Computed values

tetragonal Fr$_2$AsOCl$_4$F in I4mm
functional: DFT (r2SCAN)
maximum zone-centre vibrational frequency of the computational cell: 851.9 1/cm
ΔH$_{mix}$ relative to Fr$_2$AsOF$_5$ (I4mm) and Fr$_2$AsOCl$_5$ (I4mm): 5.917 meV/atom

YBr3 in C2/m
functional: DFT (LDA)
maximum zone-centre vibrational frequency of the computational cell: 227.6 1/cm

monoclinic CaFeOS in P2$_1$, -2.4% biaxial strain parallel to (100)
functional: hybrid DFT (HSE06)
maximum zone-centre vibrational frequency of the computational cell: 596.4 1/cm
highest spin moment of any atom: 3.299 μ_B
strain energy: 9.159 meV/atom
average of the two in-plane principal stresses (tension taken as positive): -3.438 GPa

monoclinic Ba$_3$Sr$_3$P$_3$I$_2$Cl in Cm
functional: DFT (r2SCAN)
maximum zone-centre vibrational frequency of the computational cell: 236.5 1/cm
ΔH$_{mix}$ relative to BaSrPCl (R3m) and BaSrPI (R3m): 14.6 meV/atom

orthorhombic Cs$_2$SnBr$_3$ClI$_2$ in Fmm2
functional: DFT-PBEsol
maximum zone-centre vibrational frequency of the computational cell: 260.4 1/cm
ΔH$_{mix}$ relative to Cs$_2$SnBr$_4$I$_2$ (I4/mmm) and Cs$_2$SnCl$_4$I$_2$ (I4/mmm): 1.475 meV/atom

triclinic RbCdIrI$_3$BrCl$_2$ in P1
functional: hybrid DFT (HSE06)
maximum zone-centre vibrational frequency of the computational cell: 313.3 1/cm
ΔH$_{mix}$ relative to RbCdIrBr$_4$Cl$_2$ (C2) and RbCdIrI$_4$Cl$_2$ (C2): 0.672 meV/atom

Mg5CdS6 in Cm
functional: DFT-PBEsol
maximum zone-centre vibrational frequency of the computational cell: 344.8 1/cm
ΔH$_{mix}$ relative to CdS (F$\bar{4}$3m) and MgS (F$\bar{4}$3m): -0.490 meV/atom

tetragonal V$_2$Rh$_2$ZnIn in P4mm
functional: DFT-PBEsol
maximum zone-centre vibrational frequency of the computational cell: 332.9 1/cm
ΔH$_{mix}$ relative to VRhZn (P4/nmm) and VRhIn (P4/nmm): 47.11 meV/atom

monoclinic KHO in P2$_1$
functional: DFT-PBEsol
maximum zone-centre vibrational frequency of the computational cell: 3279 1/cm

rhombohedral ordered KTa$_{0.5}$Nb$_{0.5}$O$_3$ in R3
functional: DFT (r2SCAN)
maximum zone-centre vibrational frequency of the computational cell: 789.3 1/cm
ΔH$_{mix}$ relative to KNbO$_3$ (R$\bar{3}$) and KTaO$_3$ (R$\bar{3}$): 1.097 meV/atom

monoclinic CuCl$_3$ in C2/m, uniaxial strain ∥ [001]: -3.6%, transverse dimensions constant
functional: r2SCAN+D3(BJ)
maximum zone-centre vibrational frequency of the computational cell: 302.7 1/cm
highest spin moment of any atom: 0.778 μ_B
strain energy: 2.768 meV/atom
uniaxial stress (+ tensile, − compressive): -1.239 GPa

rhombohedral CaFeBiHfO$_6$ in R3
functional: hybrid DFT (HSE06)
remark: not the ground state
maximum zone-centre vibrational frequency of the computational cell: 654.4 1/cm
highest spin moment of any atom: 4.132 μ_B
ΔH$_{mix}$ relative to CaBi$_2$HfO$_6$ (R3) and CaFe$_2$HfO$_6$ (R3): 27.06 meV/atom